- Zr(CH3)Cp2Cl adsorbed on Al-terminated D023-ZrAl3(110): r2SCAN+rVV10//rev-vdW-DF2 (remark: the same calculation in rev-vdW-DF2 missed its lab check) formation energy ΔE_f with respect to solid zirconium and gaseous CH4, HCl and H2 8.86 eV
- O vacancy near the SiO2 interface on the polar faces of 4H-SiC (model 3), 0.8 Å into the amorphous SiO2 from interface 1, the Si face, (0001), of 4H-SiC against SiO2, at a site bonded to 2 Si, Fermi level at the VBM of 4H-SiC, against O2 molecules: HISS (remark: one site in one model; not checked against measurements) formation energy of the defect with charge q = +2 4.71 eV, formation energy of the defect with charge q = +1 5.62 eV, formation energy of the defect with charge q = 0 4.77 eV
- CH2N adsorbed on Al/Cu-terminated θ-CuAl2(101): RPBE//rev-vdW-DF2 (remark: the same calculation in rev-vdW-DF2 missed its lab check) formation energy taking CH4(g), NH3(g) and H2(g) as reference states 2.04 eV
- Cu(C2H5) on the Al/Cu-terminated η2-CuAl(001) surface, with a the longest and b the shortest cell axis: rev-vdW-DF2 (remark: this method missed its lab check) formation energy relative to Cu(s), CH4(g) and H2(g) 1.14 eV
- NH2NH adsorbate on Rh(111) precovered with ethylcyclopentadienyl at an areal density of 1.9 nm⁻², 1.57 nm² cell: optB88-vdW//rev-vdW-DF2 (remark: the same calculation in rev-vdW-DF2 missed its lab check on clean surfaces) formation energy referenced to gas-phase NH3 and H2 0.97 eV
- CHOH on Hf/N-terminated HfN(100): r2SCAN+rVV10//rev-vdW-DF2 (remark: the same calculation in rev-vdW-DF2 missed its lab check) formation energy taking CH4(g), H2O(g) and H2(g) as reference states 1.84 eV
- CH3O/Ir(111) with 1.9 acac nm⁻² preadsorbed, 1.61 nm² cell, acac: acetylacetonate: rev-vdW-DF2 (remark: this method missed its lab check on clean surfaces) formation energy taking CH4(g), H2O(g) and H2(g) as reference states 0.97 eV
- OOH on Mo(110) with 3.6 preadsorbed PF3 per nm², 1.12 nm² cell: optB88-vdW//rev-vdW-DF2 (remark: the same calculation in rev-vdW-DF2 missed its lab check on clean surfaces; only a state on top of the layer, and a chemisorbed one may have been missed) formation energy referenced to gas-phase H2O and H2 4.61 eV
- nitrogen substituting for oxygen in amorphous indium gallium oxide with In:Ga = 1:5, at an O site originally bonded to Ga at 1.86 Å, Ga at 1.89 Å, In at 2.08 Å, Fermi level at the conduction band minimum, against ½N2 and ½O2: hybrid DFT (HSE06) (remark: a learned potential made the glass; not checked against measurements, and a related check on crystals missed; a single hole may be bound too weakly; one site in one model) formation energy at charge 0 4.58 eV
- In_Al defect near the interface between amorphous Al2O3 and the amorphous InGa3Zn2O8 beneath it, 0.1 Å into the amorphous InGa3Zn2O8 from interface 1, at a site bonded to 5 O, Fermi level at the VBM of amorphous InGa3Zn2O8, against tetragonal In and fcc Al: DFT (r2SCAN) (remark: one site in one model; not checked against measurements) formation energy of the defect with charge q = 0 4.69 eV
- Si_Hf defect near the interface between amorphous HfO2 and the amorphous In3GaZn2O8 beneath it, 0.2 Å into the amorphous In3GaZn2O8 from interface 1, at a site bonded to 6 O, Fermi level at the VBM of amorphous In3GaZn2O8, against Si and hcp Hf: hybrid DFT (HSE06) (remark: one site in one model; includes a wider rearrangement of the stack; a hybrid's energy for a metal is a doubtful reference; not checked against measurements) formation energy of the defect with charge q = 0 2.62 eV
- surface-bound Ni(PF3)3 on aluminum-terminated NiAl(100): RPBE//rev-vdW-DF2 (remark: the same calculation in rev-vdW-DF2 missed its lab check; some starts fell apart, so it may be short-lived) formation energy ΔE_f with respect to solid nickel and gaseous HF, PH3 and H2 -4.65 eV
- ScBr2/ScSi(010) (Sc/Si-terminated, axis convention c < a < b): r2SCAN+rVV10//rev-vdW-DF2 (remark: the same calculation in rev-vdW-DF2 missed its lab check) formation energy relative to Sc(s), HBr(g) and H2(g) -5.64 eV
- H_i near the SiO2/GaN(1-100) interface, 2.1 Å into the amorphous SiO2 from interface 1, bonded to 1 O at charge +1, bonded to 1 Ga at charge -1, Fermi level at the VBM of GaN, against H2 molecules: DFT (r2SCAN) (remark: one site in one model; the H stays a proton, with its electrons on the stack's own atoms; not checked against measurements) formation energy of the defect with charge q = 0 1.13 eV
- W_Hf substitutional defect near the interface of amorphous HfO2 on 1L WSe2, 5.9 Å into the amorphous HfO2 from interface 1, at a site bonded to 7 O, Fermi level at the VBM of monolayer WSe2, against bcc W and hcp Hf: r2SCAN+rVV10 (remark: one site in one model; not checked against measurements) formation energy of the defect with charge q = +2 5.99 eV, formation energy of the defect with charge q = +1 6.16 eV, formation energy of the defect with charge q = 0 6.57 eV
- AlH2 adsorbed on Al-terminated Al3Ta(110) precovered with 17.9 Ta per nm², 1.4 nm² cell: RPBE//rev-vdW-DF2 (remark: the same calculation in rev-vdW-DF2 missed its lab check on clean surfaces; an adsorbed state may be short-lived) ΔE_f vs. Al(s) and H2(g) -1.92 eV, change in adsorption energy relative to the clean surface (positive = weaker binding) -1.98 eV
- Fe on Si's site near the interface of pseudomorphic Si0.75Ge0.25 on Si(001), 2.1 Å into the Si0.75Ge0.25 from interface 1, at a site bonded to 4 Si, Fermi level at the VBM of Si0.75Ge0.25, against bcc Fe and Si: DFT (r2SCAN) (remark: one site in one model; not checked against measurements) formation energy of the defect with charge q = 0 2.46 eV, formation energy of the defect with charge q = -1 2.69 eV, formation energy of the defect with charge q = -2 3.39 eV
- H interstitial near the amorphous Al2O3/amorphous Si3N4 interface, 3.8 Å into the amorphous Si3N4 from interface 2, bonded to 1 N at charge +1, bonded to 1 Si at charge -1, Fermi level at the VBM of amorphous Si3N4, against H2 molecules: DFT (r2SCAN) (remark: one site in one model; not converged with the cell's size; its depth differs with its charge; not checked against measurements) formation energy of the defect with charge q = -1 1.21 eV
- interstitial H close to the a-Al2O3/(-201)-oriented β-Ga2O3 interface, 0.2 Å into the β-Ga2O3 from interface 1, bonded to 1 O at charge +1, bonded to 3 Al at charge -1, Fermi level at the VBM of β-Ga2O3, against H2 molecules: DFT (r2SCAN) (remark: one site in one model; includes a wider rearrangement of the stack; not converged with the cell's size; not checked against measurements) formation energy of the defect with charge q = +1 -2.13 eV
- interstitial C near the interface of Al2O3 on 4H-SiC(0001), 1.1 Å into the amorphous Al2O3 from interface 1, the Si face, (0001), of 4H-SiC against Al2O3, bonded to 1 Al + 2 O at charge +2, bonded to 3 Al + 1 O at charge -2, Fermi level at the VBM of 4H-SiC, against graphite: HISS (remark: one site in one model; its depth differs with its charge; not checked against measurements) formation energy of the defect with charge q = -1 7.13 eV
- O adatom on Si-terminated IrSi(011) (axes b < a < c) at an Si precoverage of 15.3 nm⁻², 1.57 nm² cell: RPBE//rev-vdW-DF2 (remark: the same calculation in rev-vdW-DF2 missed its lab check on clean surfaces; the layer is metastable) formation energy referenced to gas-phase H2O and H2 -1.12 eV, change in adsorption energy relative to the clean surface (positive = weaker binding) -1.59 eV
- O vacancy near the amorphous HfO2/amorphous Al2O3 interface, 0.9 Å into the amorphous HfO2 from interface 1, at a site bonded to 1 Al + 2 Hf, Fermi level at the VBM of amorphous HfO2, against O2 molecules: DFT (r2SCAN) (remark: one site in one model; not checked against measurements) formation energy of the defect with charge q = 0 6.66 eV
- interstitial H near the orthorhombic HfO2(100)/amorphous SiO2 interface, 6.1 Å into the orthorhombic HfO2 from interface 2, bonded to 1 O at charge +1, bonded to 2 Hf at charge -1, Fermi level at the VBM of orthorhombic HfO2, against H2 molecules: HISS (remark: one site in one model; not checked against measurements) formation energy of the defect with charge q = -1 5.89 eV
- Ni(PF3) adsorbed on Al-terminated Ni2Al3(10-11): RPBE//rev-vdW-DF2 (remark: the same calculation in rev-vdW-DF2 missed its lab check) formation energy ΔE_f with respect to solid nickel and gaseous HF, PH3 and H2 -2.42 eV